Simulation summary

a Ga vacancy near the interface of pseudomorphic Al0.5Ga0.5N on GaN(0001), 4.2 Å into the GaN from interface 2, the N face, (000-1), of GaN against Al0.5Ga0.5N, at a site bonded to 4 N by HSE06 (remark: one site in one model; the defect moves or rebonds away from this site; this method missed its lab check) => vertical trap level above E$_{V}$ of GaN, charge state +4 → +3 1.23 eV, structural relaxation energy after vertical charging, q = +4 to q = +3 1.06 eV, vertical trap level above E$_{V}$ of GaN, charge state +3 → +4 -0.72 eV, structural relaxation energy after vertical charging, q = +3 to q = +4 0.89 eV, 1D configuration coordinate offset ΔQ, charge states +4/+3 2.0 amu^½ Å
a Ga vacancy near the interface of pseudomorphic Al0.25Ga0.75N on GaN(0001), 1.6 Å into the Al0.25Ga0.75N from interface 1, the Ga face, (0001), of GaN against Al0.25Ga0.75N, at a site bonded to 4 N by HSE06 (remark: one site in one model; a metastable level; the defect moves or rebonds away from this site; a broken-symmetry spin state; this method missed its lab check; includes rebonding) => vertical trap level above E$_{V}$ of GaN, charge state +2 → +1 2.51 eV, structural relaxation energy after vertical charging, q = +2 to q = +1 1.66 eV, 1D configuration coordinate offset ΔQ, charge states +2/+1 10.9 amu^½ Å